Computed values

1. MnBi₂S₄, atomically thin sheet: DFT-PBEsol average nearest-neighbor distance 2.649 angstrom, vertical distance between the top and bottom atoms 9.515 angstrom, a 3.880 angstrom, avg. NN distance at the S site (3 neighbors) 2.643 angstrom